orthorhombic CoPtNiAl$_3$(010) slab (space group Amm2), slab thickness = 6.2 Å
functional: DFT (PBEsol)
E$_{vac}$ − E$_F$: 4.91 eV

TaNi$_2$, film, in (110) orientation,, approx. thickness 11 Å, Al instead of the outermost Ni
functional: DFT (LDA)
E$_{vac}$ − E$_F$: 4.34 eV

NiFe, film, in (001) orientation,, t$_{film}$ ≈ 9 Å, surface ∥ parent {110}_cubic, outermost Fe → Ru
functional: DFT (PBE)
E$_{vac}$ − E$_F$: 4.47 eV

C, substitutional B (BC) in a sheet, 1/54 substitution
functional: r2SCAN+D3(BJ)
remark: doubtful
E$_{vac}$ − E$_F$: 4.74 eV

orthorhombic RuVO$_4$(010) slab (space group Cmmm), slab thickness = 9.9 Å
functional: DFT (PBEsol)
E$_{vac}$ − E$_F$: 6.37 eV

pyrite-type PdSb$_2$(001) slab, slab thickness = 9.7 Å
functional: DFT (PBEsol)
E$_{vac}$ − E$_F$: 4.31 eV

TiHfCN (space group R3m), (11-20) surface, 9.5 Å film
functional: DFT (PBE)
E$_{vac}$ − E$_F$: 3.30 eV

orthorhombic PdNiGeSi(010) slab (space group Pmn2$_1$), slab thickness = 10.9 Å
functional: DFT (r2SCAN)
E$_{vac}$ − E$_F$: 4.70 eV

La, film, in (10$\bar{1}$0) orientation,, approx. thickness 10 Å, Y instead of the outermost La
functional: DFT (PBE)
E$_{vac}$ − E$_F$: 3.27 eV

TiIrSi (space group Pnma), (010) surface, 5.8 Å film
functional: DFT (LDA)
E$_{vac}$ − E$_F$: 4.53 eV

Co, film, in (001) orientation,, approx. thickness 12 Å, Cu instead of the outermost Co
functional: PW91
E$_{vac}$ − E$_F$: 4.64 eV

cubic LuIn$_3$(111) slab (space group Pm$\bar{3}$m), slab thickness = 5.2 Å
functional: BLYP
E$_{vac}$ − E$_F$: 3.00 eV